ScBiSe2Te, isolated sheet, two layers, turned 180°, Te over Bi / PBE+D3(BJ) / bilayer binding energy: 0.392 J m-2
PdCuInBi (space group P3m1) / PBEsol / density of states within about 0.4 eV of the Fermi energy: 0.384 states/eV per atom
NbMoCr2Al2C2 (space group P3m1), 1 + 1 superlattice / PET-OMat-S (machine-learned potential) / Debye temperature ΘD from the average sound velocity: 591.2 K
HfTiTa2N4 (space group P2/m) / PBE / ΔEf: -1.5 eV atom⁻¹
CuRuRhNiAl4 (space group Pmm2), 1 + 1 superlattice / SCAN / calculated bandgap: 0.0 eV
HgZnSTe (space group P3m1) / PBEsol / D_calc: 6.634 g/cc / average nearest-neighbor distance: 2.455 Å / cell length a: 4.226 Å / c-axis length: 6.890 Å / average distance from S to its 4 nearest neighbors: 2.518 Å
Li4ZnFeO4 (space group P-3m1), 2 + 2 superlattice / PBEsol / V/N: 9 Å³ per atom
MoSe2, isolated sheet, two layers, parallel, Se over a hollow / rev-vdW-DF2 / cell length a: 3.302 Å / average nearest-neighbor distance: 2.538 Å / distance between the outermost atomic planes: 9.858 Å / centre-to-centre interlayer spacing: 6.506 Å
Mg2Zn2S3Te (space group Pmm2) / PBE+D3(BJ) / calculated bandgap: 1.2 eV
Pt2STe, isolated sheet, two layers, parallel, S over Pt / RPBE / density of states within about 0.2 eV of the Fermi energy: 0.576 states/eV per atom
MgZnCd2O4 (space group P-4m2), 1 + 1 superlattice / PBEsol / V/N: 14 Å³ per atom
NbMoSSeTe2 (space group P3m1), 1 + 1 superlattice / rev-vdW-DF2 (remark: doubtful) / density of states within about 0.4 eV of the Fermi energy: 0.477 states/eV per atom